Computed values

Compound & Space group & Method & Ionisation potential of the most stable crystal face calculated with DD-RSH-CAM [eV] & Depth of the DD-RSH-CAM conduction band minimum below the vacuum level [eV] \\
\hline
GaNO2Zn2(010) & #36 & DD-RSH-CAM, as a correction to r²SCAN & 7.01 & 3.85 \\